Calculated properties

When the reaction O-H* + BCl3 + MeNH2 → O-BCl2* + MeNH2·HCl (first ligand exchange) on hydroxylated α-cristobalite SiO2(101) (single silanols, 4.9 OH/nm²) (lateral cell size 1.63 nm²) is calculated with r²SCAN+rVV10, the highest occupied level of the slab relative to the vacuum level before the reaction is -8.31 eV, the lowest unoccupied eigenvalue of the slab prior to the step (E_vac = 0) is -1.59 eV, the vacuum-referenced highest occupied level of the reacted slab once any volatile product has desorbed is -8.07 eV and the post-reaction slab LUMO (vs. vacuum, any volatile product removed) is -1.74 eV.

When an N atom (in C8H21N2Si; bonded to 2 C and Si, and to Si of the surface) of reacted SiH2(NEt2)2 (split into C8H21N2Si (on N and Si) and H (on Si)) on clean β-Si3N4(0001) surface (adsorbed at a surface density of 0.67 × 10¹⁴ per cm²) is calculated with PBEsol ΔSCF on r²SCAN+rVV10 geometries (remark: not checked against measurements; the surface is metastable, as it has a lower form; other products may be lower), the N 1s XPS binding-energy shift relative to N bonded to 2 C and Si in gaseous bis(diethylamino)silane (BDEAS) is 2.29 eV.